Computed values

At the ωB97X-D3(BJ) level, the complex of CrO2Cl2 with atomic hydrogen that precedes the gas-phase abstraction yielding CrO2Cl and HCl (spin multiplicity 2) shows an entropy minus the summed entropies of the isolated reactants, all at 1 bar and 298 K of -53.7 J/(mol K), a Hirshfeld charge of the first reactant fragment of -0.02 e and a total spin population on the atoms of the first reactant of 0.03. According to HSE06, Se incorporated on the O sublattice (Se_O) in ZnGaInO4 (space group P2/m) (Ga and Zn ordered in rows, charge +1, spin 1/2, on the O site with 2 Ga and 2 Zn at a mean 2.03 Å, about Cs symmetry, nucleus: In with 6 O at 2.12 to 2.27 Å, 3.44 Å from the atom with the most spin) (remark: this charge is never the stable one; the isotropic part lacks core polarization) has an isotropic part of the ¹¹⁵In hyperfine interaction of -31.1 MHz and an axial hyperfine parameter b for indium-115 (with A∥ = a + 2b) of -0.62 MHz. At the r2SCAN+rVV10 level, the Ru_3 cluster on α-cristobalite SiO2(101) (4.9 NH2/nm²) (adsorption only, no surface reaction) (remark: this method missed its lab check; may include a change of the surface itself; rests on an intact structure that is metastable against reacting with the surface; the surface is metastable, as it has a lower form) shows an energy of the heaped or upright form less the flat-lying form of -0.20 eV. According to r2SCAN+rVV10 on rescaled rev-vdW-DF2 geometries, O_Si defect 4.5 Å beneath the Mo/Si-terminated tetragonal MoSi2(110) surface (remark: the same calculation in rev-vdW-DF2 missed its lab check on pure metals) has a substitution energy ΔE_sub (O reservoir: H2O gas minus H2, Si reservoir: solid Si) of 3.91 eV. According to r2SCAN, a vacancy–B defect pair (Va_N–B_Al) in AlN (charge +1, atom: B with 3 N at 1.53 Å, part of the defect) (remark: the vacancy's electrons may be shared out unevenly) has a net Bader charge on B in the ground state of 2.15 e. According to r2SCAN on r2SCAN+rVV10 geometries, a Ru atom (in C12H13Ru; bonded to 8 C, and to 3 Ru of the surface) of reacted (benzene)(1,3-cyclohexadiene)ruthenium (split into C12H13Ru (on Ru) and H (on Ru)) on clean Ru(0001) surface (coverage 0.99 × 10¹⁴ cm⁻²) (remark: other products may be lower) has a Ru Bader charge (ground state) of 0.46 e, a Bader charge on Ru in the core-hole state, including the charge of the hole of 0.15 e and an adsorbate's uptake of Bader electrons in response to core ionisation (overstates the charge transfer) of 0.93. At the r2SCAN level, InAs (F-43m) with O on 1.56% of the As sites (2.8×10²⁰ cm⁻³) (periodic array of neutral dopants, at the undoped r2SCAN+rVV10 lattice, no spin-orbit coupling) (remark: not checked against measurements; its carriers are neither clearly free nor bound) shows an energy shift of the top of the valence band on doping, with the cores of the host atoms lined up of -0.028 eV, a spectral weight retained by the valence band edge of 95 % and a proportion of the VBM wavefunction residing on O of 0.4 %. According to PBEsol, Sn 2-atom cluster supported on TiN(111) with a complete NH layer occupying the next layer of N sites (minimum-energy configuration found, non-reacted with the surface) (remark: the same calculation in r2SCAN+rVV10 missed its lab check; an idealized termination) has an energy gain per atom on clustering of isolated adatoms (positive if clustering is favourable) of -0.27 eV and a ΔE for detaching one adatom to infinite separation on the surface of -0.55 eV. According to RPBE, a single Cu adatom on Mo(110) with Co in a quarter of its top layer (remark: not checked against measurements; the added element's arrangement is assumed) has a lowest hopping diffusion barrier of 0.364 eV and an Ea for exchange with a surface atom of 1.257 eV. According to r2SCAN, P incorporated on the O sublattice (P_O) in ordered Hf0.5Zr0.5O2 (space group Cmmm) (4g site, 1 × Hf + 2 × Zr at avg. 2.10 Å) has a distance between P and its nearest neighbor O in the +5 charge state of 1.58 Å, an off-center distance of the P dopant, charge state +5 of 1.74 Å, a distance between P and its nearest neighbor O in the +3 charge state of 1.66 Å, an off-center distance of the P dopant, charge state +3 of 1.66 Å, a distance between P and its nearest neighbor Hf in the -1 charge state of 2.42 Å and an off-center distance of the P dopant, charge state -1 of 0.76 Å. According to HSE06, an adatom of Au on free-standing monolayer MoS2 (2H) under 4% biaxial tension (remark: not checked against measurements) has a binding energy of the free neutral atom to the sheet (positive if bound) of 0.48 eV. According to HSE06 (partly with r2SCAN force constants) + T-matrix and Boltzmann transport, a Ni interstitial defect (Ni_i) in monoclinic HfO2 (space group P2_1/c) (q = +2, defect density 1×10²⁰ cm⁻³, without phonon-carrier scattering, orientational average) (remark: the same calculation in r2SCAN missed its lab check on dopants that give free carriers; the defect's scattering is probably a little low; the host's anharmonic force constants fit less well than usual) has a lattice thermal conductivity κL at 300 K for a boundary mean free path of 20 nm of 4.77 W/m-K, a lattice thermal conductivity κL at 300 K for a boundary mean free path of 100 nm of 7.27 W/m-K and a lattice thermal conductivity κL at 300 K for a boundary mean free path of 1000 nm of 10.1 W/m-K.